Computed values

monoclinic InGaAl4As6 (space group Pm, No. 6), boron dopant on an aluminum site (B_Al) (site 2 of 4), 1 in 16 by PET-MAD-S 1.6 (machine-learned potential) -> substitutional energy 2.23 eV
monoclinic Zn2SnPbAs2Sb2 (space group C2, No. 5) by DFT-r2SCAN -> density of states within about 0.4 eV of the Fermi energy 0.103 states/eV per atom, mixing energy relative to ZnSnAsSb and ZnPbAsSb in the I212121 structure 0.679 meV per atom
orthorhombic MgCrGaS4 (space group Imma, No. 74), neutral chromium vacancy (V_Cr), 28-atom cell by DFT-r2SCAN (remark: doubtful) -> total magnetic moment per cell 6 μB
monoclinic Si2C (disilicon carbide) (space group P2/m, No. 10), (010) slab, 7.7 Å film by DFT-r2SCAN -> surface energy per unit area 1.95 J/m2